DFT results

r2SCAN+U gives Fe2V2O7 (#12) a largest spin moment within a sphere of 3.45 μB.
DFT-r2SCAN predicts that PtIn3Ga (#12) has a mean Bader basin volume (Pt) of 24.7 Å³, a mean Bader basin volume (In) of 23.5 Å³ and a mean Bader basin volume (Ga) of 17.9 Å³.
r2SCAN+rVV10 shifted to the HSE06 gap predicts that Er2NCl3 (C2/m) has a refractive index at 589 nm (at 26° from a) of 2.01, a refractive index at 589 nm (along b) of 2.05 and a refractive index at 589 nm (at 55° from c) of 2.07.
As measured, HgS (zinc blende, F-43m) has an electron mass of 0.05 m_e. r2SCAN+rVV10 gives mercury sulfide (HgS) (#31) an electron effective mass of 0.24 m_e.
r2SCAN+rVV10 gives SrThBr6 (#51) an electron mass (along a) of 11 m_e, an electron mass (along c) of 12 m_e and an electron mass (along b) of 17 m_e.
DFT-r2SCAN gives LaY2Ir9 (#166) a field gradient Vzz (La) of 13.8 ×10²¹ V/m², a field gradient's asymmetry (La) of 0.00, a quadrupole coupling size (La) of 68.7 MHz, a highest NQR line (La) of 14.7 MHz, a field gradient Vzz (Y) of 2.76 ×10²¹ V/m² and a field gradient's asymmetry (Y) of 0.00.
DFT-r2SCAN predicts that La6CoRh2Au (R3) has a formation energy of -0.47 eV/atom.
r2SCAN+rVV10 predicts that SrBi (#123) has a unscreened plasma energy of free electrons of 5.28 eV, a least unscreened plasma energy over polarisations of 3.42 eV, a lowest plasmon of 2.78 eV, a width of clear window above plasmon of 0.00 eV, a sunlight absorbed by an opaque piece of 50 % and a daylight through a 10 nm film of 55 %.
DFT-r2SCAN gives Y2MgPt4Zn3 (#115) an absorption of a small sphere in water (400 to 700 nm) of 24 μm²/μm³ and an absorption of a small sphere in water (700 to 1350 nm) of 5.4 μm²/μm³.
DFT-r2SCAN predicts that Sc2MgHf (P4/mmm) has an electrons per atom (filled shells, Sc 3d) of 1.9, a band centre from the Fermi level (filled shells, Sc 3d) of -1.05 eV, an electrons per atom (filled shells, Hf 5d) of 3.2 and a band centre from the Fermi level (filled shells, Hf 5d) of -1.15 eV.
r2SCAN + spin-orbit coupling gives MnNi2Pd (P4/mmm) a magnetic anisotropy constant of -0.35 MJ/m³, a magnetic anisotropy energy of -0.036 meV per magnetic atom and a spin magnetisation of 1.28 T.
DFT-r2SCAN gives ZrPtAu (I4mm) an electrons per atom (filled shells, Zr 4d) of 3.0, a band centre from the Fermi level (filled shells, Zr 4d) of -3.15 eV, an electrons per atom (filled shells, Pt 5d) of 9.0, a band centre from the Fermi level (filled shells, Pt 5d) of -3.43 eV, an electrons per atom (filled shells, Au 5d) of 9.5 and a band centre from the Fermi level (filled shells, Au 5d) of -5.23 eV.
r2SCAN+rVV10 gives BaSbF (#11) an elastic constant (C44) of 15.0 GPa, an elastic constant (C55) of 22.5 GPa, an elastic constant (C66) of 26.1 GPa, an elastic constant (C15) of 4.4 GPa, an elastic constant (C25) of 2.0 GPa and an elastic constant (C35) of -4.3 GPa.
DFT-r2SCAN predicts that LaPd3Pt2 (#191) has an electrons per atom (filled shells, La 5d) of 1.9, a band centre from the Fermi level (filled shells, La 5d) of -2.91 eV, an electrons per atom (filled shells, La 4f) of 0.2, a band centre from the Fermi level (filled shells, La 4f) of -2.00 eV, an electrons per atom (filled shells, Pd 4d) of 9.2 and a band centre from the Fermi level (filled shells, Pd 4d) of -2.81 eV.
DFT-r2SCAN gives Au4ZnGa (Cmc21) an interband ε2 (0.5 eV) of 97, an interband ε2 (0.75 eV) of 73, an interband ε2 (1 eV) of 64, an interband ε2 (1.25 eV) of 49, an interband ε2 (1.5 eV) of 36 and an interband ε2 (2 eV) of 19.
DFT-r2SCAN gives PdPt9Ga2 (P4/mmm) a shear modulus of 59.3 GPa, a Young's modulus of 164 GPa, a Poisson ratio of 0.39, a density of 18.4 g/cm³, a hydrostatic bulk modulus of 243 GPa and a universal anisotropy index of 0.34.